First-principles data

crystal; symmetry; case; theory; remark; formation energy per atom [eV per atom]
orthorhombic Nb₈Mo₆IrRu; Fmmm; -; GGA-PBEsol; -; -0.2
KCoCl3; P63/mmc; -; r²SCAN; doubtful: the run may have ended in a false, metastable or unconverged electronic or spin state; -1.5
orthorhombic HfPtGe; Pnma; -; MACE-MPA-0 (machine-learned potential); -; -0.9
V2SnPt2Se10; Cm; sheet, 1 layer; rVV10; -; -0.3
cubic NiCuAl₂; Fm3̄m; -; HSE; doubtful: it includes the strain energy of another functional's geometry; -0.5
tetragonal Sc₅IrIn₄; P4/mmm; -; GGA-PBEsol; -; -0.6
hexagonal Sc₄GaC₂Bi; P6̄m2; -; BEEF-vdW; doubtful: it includes the strain energy of another functional's geometry; -0.6
orthorhombic Ti₃CoRu₂Si₃; Amm2; -; DFT-LDA; doubtful: it includes the strain energy of another functional's geometry; -0.9
triclinic Sc₇Ga₅Ge₆O₃₀; P1; -; r²SCAN+rVV10; doubtful: it includes the strain energy of another functional's geometry; -2.7
BaRhZn2; R3m; -; PET-OMat-S (machine-learned potential); -; -0.3
triclinic Cu₃AgHg₂Sn₂S₄Se₄; P1; -; DFT-LDA; doubtful: it includes the strain energy of another functional's geometry; -0.3
hexagonal La₃Rh₂In₃; P6̄2m; -; r²SCAN; -; -0.7
monoclinic Pt₄Ag; C2/m; -; GGA-PBEsol; -; 0.0
tetragonal AuTlS₂; P4/mbm; -; vdW-DF-cx; doubtful: it includes the strain energy of another functional's geometry; -0.2
orthorhombic VRuCoNi; Pmmm; -; r²SCAN; doubtful; -0.2
rhombohedral Sc₃InSi₄O₁₄; R3̄m; -; r²SCAN; -; -3.2
tetragonal LaAgMo₂O₈; I4̄; -; HSE; -; -2.2
cubic Mn₂FeGe; F4̄3m; -; PET-OMat-S (machine-learned potential); -; -0.2
tetragonal Ti₂MoCu; P4/mmm; -; PET-MAD-S 1.6 (machine-learned potential); -; -0.2
tetragonal MgCd₄Se₅; I4̄; -; HSE; -; -0.9
trigonal La₆AuAg₂; P3̄m1; -; GGA-PBEsol; -; -0.2
trigonal WMo₂AlN₄; P3m1; -; HSE; doubtful: it includes the strain energy of another functional's geometry; -0.3
rhombohedral Ag₃Cu₄; R3; -; PET-OMAD-S (machine-learned potential); -; 0.1
monoclinic MnRhCl₆; C2; -; MACE-MPA-0 (machine-learned potential); doubtful: it includes the strain energy of another functional's geometry; -0.9
monoclinic Cd₂Si₂P₃As; C2; -; GGA-PBEsol; -; -0.2
Ti4GaC2Se; P-6m2; -; r²SCAN+D3(BJ)-ATM; -; -1.1
monoclinic La₂Ti₂SiO₉; C2/m; -; GGA-PBEsol; -; -3.3
orthorhombic MoPt₂SiGe₂; Pmc2₁; -; r²SCAN+rVV10+SOC; doubtful: it includes the strain energy of another functional's geometry; -0.5
rhombohedral NiCuAl₃; R3m; -; GGA-PBEsol; -; -0.2
triclinic AgAu₃Hg₄Se₄; P1̄; -; SOGGA; doubtful: it includes the strain energy of another functional's geometry; 0.0
TlSe-type InGaTe₂; I4/mcm; -; PET-OMat-S (machine-learned potential); -; -0.3
Tl2HgSiTe4; I-42m; -; PET-OMat-S (machine-learned potential); -; -0.2